Calculated properties

triclinic BaYFe$_{4}$O$_{7}$ (P1) was studied in PBE+U, where its atomic volume equals 14 Å3/atom.